* Cu2O (space group Pn-3m), Au on Cu's site, in the growth that favours it most, with chemical potentials relative to the elements of -0.17 eV for Au and 0 eV for Cu: r2SCAN with HSE06 band edges (remark: not checked against measurements) defect formation energy ΔH$_{D}$,q (q = 0, E$_{F}$ = E$_{V}$) 0.94 eV, energy of defect formation with the Fermi level at the gap centre 0.94 eV
* α-silicon nitride (space group P31c), interstitial Al, at the chemical-potential limit giving the lowest formation energy, Δμ(Al) = -1.03 eV (elemental reference): r2SCAN with HSE06 band edges (remark: a lower state may be missing; an unsure finite-size correction; not checked against measurements) defect formation energy ΔH$_{D}$,q (q = +3, E$_{F}$ = E$_{V}$) -2.44 eV, defect formation energy ΔH$_{D}$,q (q = -4, E$_{F}$ = E$_{V}$) 25.79 eV
* 4H-silicon carbide, Al atom occupying a C lattice site, substitutional 2b site bonded to 4 Si, mean bond length at the site 1.88 Å, chemical-potential limit that minimises the formation energy, μ_Al − μ_Al(elemental) = 0 eV, μ_C − μ_C(elemental) = -0.59 eV: r2SCAN with HSE06 band edges (remark: a lower state may be missing; not checked against measurements) defect formation energy ΔH$_{D}$,q (q = +2, E$_{F}$ = E$_{V}$) 4.96 eV, defect formation energy ΔH$_{D}$,q (q = +1, E$_{F}$ = E$_{V}$) 5.83 eV, defect formation energy ΔH$_{D}$,q (q = -1, E$_{F}$ = E$_{V}$) 9.33 eV
* rutile germanium oxide, N atom occupying an O lattice site, dopant-favourable growth limit, (Δμ_N, Δμ_O) = (-1.03, -2.73) eV with respect to the elements: r2SCAN with HSE06 band edges (remark: not checked against measurements) defect formation energy ΔH$_{D}$,q (q = +1, E$_{F}$ = E$_{V}$) 3.04 eV, defect formation energy ΔH$_{D}$,q (q = 0, E$_{F}$ = E$_{V}$) 2.67 eV, defect formation energy ΔH$_{D}$,q (q = -1, E$_{F}$ = E$_{V}$) 5.06 eV, energy of defect formation with the Fermi level at the gap centre 2.67 eV
* InAl$_{7}$N$_{8}$ (space group Cm), Ca atom occupying an In lattice site, ordered alloy, μ(Ca) = -2.43 eV, μ(In) = 0 eV, with μ = 0 for each pure element: r2SCAN with HSE06 band edges (remark: not checked against measurements) defect formation energy ΔH$_{D}$,q (q = -1, E$_{F}$ = E$_{V}$) 4.78 eV, energy of defect formation with the Fermi level at the gap centre 2.52 eV
* zinc telluride, interstitial Cr, at the chemical-potential limit giving the lowest formation energy, Δμ(Cr) = 0 eV (elemental reference): r2SCAN+rVV10 with HSE06 band edges (remark: a lower state may be missing; not checked against measurements) defect formation energy ΔH$_{D}$,q (q = +2, E$_{F}$ = E$_{V}$) 0.40 eV, defect formation energy ΔH$_{D}$,q (q = +1, E$_{F}$ = E$_{V}$) 0.62 eV, defect formation energy ΔH$_{D}$,q (q = -1, E$_{F}$ = E$_{V}$) 5.26 eV, defect formation energy ΔH$_{D}$,q (q = -2, E$_{F}$ = E$_{V}$) 7.50 eV, energy of defect formation with the Fermi level at the gap centre 1.79 eV
* zinc-blende boron phosphide (space group F$\bar{4}$3m), Cr atom occupying a B lattice site, dopant-favourable growth limit, (Δμ_Cr, Δμ_B) = (-0.47, -0.37) eV with respect to the elements: r2SCAN with HSE06 band edges (remark: not checked against measurements) defect formation energy ΔH$_{D}$,q (q = +2, E$_{F}$ = E$_{V}$) 3.62 eV, defect formation energy ΔH$_{D}$,q (q = +1, E$_{F}$ = E$_{V}$) 2.88 eV, defect formation energy ΔH$_{D}$,q (q = 0, E$_{F}$ = E$_{V}$) 3.90 eV, defect formation energy ΔH$_{D}$,q (q = -1, E$_{F}$ = E$_{V}$) 5.65 eV, defect formation energy ΔH$_{D}$,q (q = -2, E$_{F}$ = E$_{V}$) 8.31 eV, energy of defect formation with the Fermi level at the gap centre 3.86 eV
* ceria (cerium(IV) oxide) (space group Fm$\bar{3}$m), interstitial Ta, at the chemical-potential limit giving the lowest formation energy, Δμ(Ta) = -3.22 eV (elemental reference): r2SCAN with HSE06 band edges (remark: a lower state may be missing; not checked against measurements) defect formation energy ΔH$_{D}$,q (q = +3, E$_{F}$ = E$_{V}$) -4.58 eV
* ZnInGaO4 (space group R3m), As on In's site, in the growth that favours it most, with chemical potentials relative to the elements of -1.03 eV for As and -2.24 eV for In: r2SCAN with HSE06 band edges (remark: not checked against measurements) defect formation energy ΔH$_{D}$,q (q = +2, E$_{F}$ = E$_{V}$) -3.08 eV, energy of defect formation with the Fermi level at the gap centre -0.05 eV
* GeSi$_{3}$ (space group P$\bar{4}$m2), Ba atom occupying a Ge lattice site, ordered alloy, at the chemical-potential limit that minimizes the defect formation energy, μ_Ba = -1.87 eV and μ_Ge = 0 eV referenced to the elements: r2SCAN with HSE06 band edges (remark: not converged with the cell's size; the defect may not keep this charge in a larger cell; not checked against measurements) defect formation energy ΔH$_{D}$,q (q = +2, E$_{F}$ = E$_{V}$) 5.51 eV, defect formation energy ΔH$_{D}$,q (q = +1, E$_{F}$ = E$_{V}$) 5.52 eV
* tungstenite (tungsten disulphide) (space group P6$_{3}$/mmc), B atom occupying a W lattice site, dopant-favourable growth limit, (Δμ_B, Δμ_W) = (-0.75, -2.15) eV with respect to the elements: r2SCAN+rVV10 with HSE06 band edges (remark: an unsure finite-size correction; not checked against measurements) defect formation energy ΔH$_{D}$,q (q = -3, E$_{F}$ = E$_{V}$) 7.32 eV
* sinoite (disilicon dinitride oxide), Zr atom occupying a Si lattice site, dopant-favourable growth limit, (Δμ_Zr, Δμ_Si) = (-1.95, -0.03) eV with respect to the elements: r2SCAN with HSE06 band edges + a polaron self-interaction correction (remark: not converged with the cell's size; not checked against measurements) defect formation energy ΔH$_{D}$,q (q = +1, E$_{F}$ = E$_{V}$) 1.95 eV
* cubic boron arsenide, interstitial C, at the chemical-potential limit giving the lowest formation energy, Δμ(C) = 0 eV (elemental reference): r2SCAN with HSE06 band edges (remark: a lower state may be missing; not checked against measurements) defect formation energy ΔH$_{D}$,q (q = +2, E$_{F}$ = E$_{V}$) 5.58 eV, defect formation energy ΔH$_{D}$,q (q = +1, E$_{F}$ = E$_{V}$) 4.82 eV, defect formation energy ΔH$_{D}$,q (q = 0, E$_{F}$ = E$_{V}$) 5.59 eV, defect formation energy ΔH$_{D}$,q (q = -1, E$_{F}$ = E$_{V}$) 6.67 eV, defect formation energy ΔH$_{D}$,q (q = -2, E$_{F}$ = E$_{V}$) 8.88 eV, energy of defect formation with the Fermi level at the gap centre 5.59 eV
* ferroelectric LN (space group R3c), Y atom occupying a Nb lattice site, dopant-favourable growth limit, (Δμ_Y, Δμ_Nb) = (-8.67, -7.72) eV with respect to the elements: r2SCAN with HSE06 band edges + a polaron self-interaction correction (remark: not checked against measurements) defect formation energy ΔH$_{D}$,q (q = -1, E$_{F}$ = E$_{V}$) 5.78 eV
* HZO (space group P2$_{1}$), Si atom occupying a Hf lattice site, ordered alloy, at the chemical-potential limit that minimizes the defect formation energy, μ_Si = -7.11 eV and μ_Hf = -9.21 eV referenced to the elements: r2SCAN with HSE06 band edges (remark: not checked against measurements) defect formation energy ΔH$_{D}$,q (q = 0, E$_{F}$ = E$_{V}$) 2.68 eV, defect formation energy ΔH$_{D}$,q (q = -1, E$_{F}$ = E$_{V}$) 7.44 eV, defect formation energy ΔH$_{D}$,q (q = -2, E$_{F}$ = E$_{V}$) 12.42 eV, energy of defect formation with the Fermi level at the gap centre 2.68 eV
* rutile SnO2 (space group P42/mnm), Sc on Sn's site, in the growth that favours it most, with chemical potentials relative to the elements of -8.01 eV for Sc and -3.41 eV for Sn: r2SCAN with HSE06 band edges + a polaron self-interaction correction (remark: not checked against measurements) defect formation energy ΔH$_{D}$,q (q = 0, E$_{F}$ = E$_{V}$) 2.08 eV
* B-tantalum(V) oxide, interstitial Mg, at the chemical-potential limit giving the lowest formation energy, Δμ(Mg) = -2.29 eV (elemental reference): r2SCAN with HSE06 band edges (remark: a lower state may be missing; not checked against measurements) defect formation energy ΔH$_{D}$,q (q = +2, E$_{F}$ = E$_{V}$) -6.99 eV, energy of defect formation with the Fermi level at the gap centre -2.25 eV
* C-type scandium(III) oxide, H atom occupying an O lattice site, dopant-favourable growth limit, (Δμ_H, Δμ_O) = (-1.12, -6.43) eV with respect to the elements: r2SCAN with HSE06 band edges (remark: not checked against measurements) defect formation energy ΔH$_{D}$,q (q = +1, E$_{F}$ = E$_{V}$) -3.97 eV, defect formation energy ΔH$_{D}$,q (q = 0, E$_{F}$ = E$_{V}$) 0.94 eV, defect formation energy ΔH$_{D}$,q (q = -1, E$_{F}$ = E$_{V}$) 6.15 eV, energy of defect formation with the Fermi level at the gap centre -1.12 eV
* YAG (Y3Al5O12) (space group Ia-3d), interstitial P, in the growth that favours it most, with chemical potentials relative to the elements of 0 eV for P: r2SCAN with HSE06 band edges (remark: a lower state may be missing; the guest may have taken a host atom's site; not checked against measurements) defect formation energy ΔH$_{D}$,q (q = -3, E$_{F}$ = E$_{V}$) 22.76 eV
* monoclinic zirconium oxide (space group P2$_{1}$/c), Ba atom occupying a Zr lattice site, dopant-favourable growth limit, (Δμ_Ba, Δμ_Zr) = (-5.63, -9.04) eV with respect to the elements: r2SCAN with HSE06 band edges (remark: not converged with the cell's size; not checked against measurements) defect formation energy ΔH$_{D}$,q (q = +2, E$_{F}$ = E$_{V}$) 4.54 eV, defect formation energy ΔH$_{D}$,q (q = +1, E$_{F}$ = E$_{V}$) 4.70 eV, defect formation energy ΔH$_{D}$,q (q = 0, E$_{F}$ = E$_{V}$) 5.79 eV, defect formation energy ΔH$_{D}$,q (q = -2, E$_{F}$ = E$_{V}$) 8.42 eV, energy of defect formation with the Fermi level at the gap centre 3.21 eV
* germanium, substitutional Ga, dopant-favourable growth limit, (Δμ_Ga, Δμ_Ge) = (0, 0) eV with respect to the elements: r2SCAN with HSE06 band edges (remark: an unsure finite-size correction; not checked against measurements) defect formation energy ΔH$_{D}$,q (q = -1, E$_{F}$ = E$_{V}$) 0.19 eV, energy of defect formation with the Fermi level at the gap centre -0.19 eV
* rutile magnesium fluoride (space group P4$_{2}$/mnm), interstitial Si, μ$_{i}$ = μ$_{i}$(pure element) for every species: HSE06 (remark: a lower state may be missing; not checked against measurements) defect formation energy ΔH$_{D}$,q (q = -2, E$_{F}$ = E$_{V}$) 24.94 eV, defect formation energy ΔH$_{D}$,q (q = -3, E$_{F}$ = E$_{V}$) 34.35 eV
* BN (space group F-43m), Al on B's site, in the growth that favours it most, with chemical potentials relative to the elements of -0.63 eV for Al and 0 eV for B: r2SCAN with HSE06 band edges (remark: not checked against measurements) defect formation energy ΔH$_{D}$,q (q = 0, E$_{F}$ = E$_{V}$) 2.97 eV, energy of defect formation with the Fermi level at the gap centre 2.97 eV
* ScAl$_{7}$N$_{8}$ (space group Cm), interstitial C, atomically ordered alloy, growth limit most favourable to defect formation, carbon chemical potential of 0 eV measured from the element: r2SCAN with HSE06 band edges (remark: a lower state may be missing; not checked against measurements) defect formation energy ΔH$_{D}$,q (q = +2, E$_{F}$ = E$_{V}$) 0.37 eV, defect formation energy ΔH$_{D}$,q (q = +1, E$_{F}$ = E$_{V}$) 2.56 eV, defect formation energy ΔH$_{D}$,q (q = 0, E$_{F}$ = E$_{V}$) 5.34 eV, defect formation energy ΔH$_{D}$,q (q = -1, E$_{F}$ = E$_{V}$) 8.92 eV, defect formation energy ΔH$_{D}$,q (q = -2, E$_{F}$ = E$_{V}$) 13.07 eV, defect formation energy ΔH$_{D}$,q (q = -3, E$_{F}$ = E$_{V}$) 19.36 eV